| crystal | case | method | remark | isotropic ¹⁷⁷Hf hyperfine coupling a [MHz] | axial ¹⁷⁷Hf hyperfine coupling b (A∥ = a + 2b) [MHz] |
|---|---|---|---|---|---|
| baddeleyite-type hafnia | Mg-vacancy pair (MgHf–VO), charge -1, spin 1/2, on the O site with 3 Hf at a mean 2.08 Å, about C1 symmetry, nucleus: Hf with 6 O at 2.03 to 2.23 Å, with the most spin | HSE06 | hardly checked against measurements for such a metal; the orbital term is left out, and may be large; the isotropic part lacks core polarization | 225 | 14.9 |